Simulation summary

Formula & Space group & Case & Theory & Remark & Surface energy [J/m²] \\
\hline
HfNaO$_{6}$RbTe & F$\bar{4}$3m, cubic & (210) face & r2SCAN+rVV10 & may be polar & 1.59 \\